Calculated properties

Sb$_{2}$AsS$_{2}$ (space group C2/m, monoclinic), ultrathin sheet, 1 layer / rVV10 / cleavage energy 0.57 J/m2
Sn$_{2}$ZrSc$_{3}$ (space group P$\bar{4}$m2, tetragonal), neutral Zr-site vacancy, 24-atom cell / HSE12 (remark: doubtful: the average over energy may be far from the value at the Fermi level itself, and can even change the other way) / density of states within about 0.4 eV of the Fermi level 0.456 states/eV per atom
In$_{2}$Au$_{3}$Ni$_{4}$ (space group C2/m, monoclinic) / MACE-MPA-0 (machine-learned potential) / shear modulus (Hill average) 22.82 GPa / Young's modulus (Hill average) 64.83 GPa / highest zone-centre vibration of the computed cell 176.5 cm⁻¹ / Poisson's ratio (Hill average) 0.420 / longitudinal speed of sound in a polycrystal 3.607 km/s / transverse speed of sound in a polycrystal 1.337 km/s
X1-gadolinium orthosilicate / HLE17 / largest spin moment on one atom 6.660 μB
CrScMgS$_{4}$ (space group Imma, orthorhombic), neutral Cr-on-Mg antisite, 28-atom cell / PBEsol+DMFT / largest lasting moment of a d shell in the paramagnet 3.968 μB / largest instantaneous moment of a d shell 4.078 μB
Heusler AlFe$_{2}$Mn (space group Fm$\bar{3}$m, cubic), Mn-site Mo, 1 in 8 / DFT (PBEsol) (remark: not the ground state) / lattice constant a 5.625 Å / mean distance from the doped site to its 8 nearest neighbours 2.455 Å / change in volume per atom 1.315 %
orthorhombic lithium indium disulfide, (1 0 0) surface, 10.3 Å film / hybrid DFT (HSE06) / ionization energy 6.63 eV
Heusler InCu$_{2}$Y / HISS / calculated band gap 0.00 eV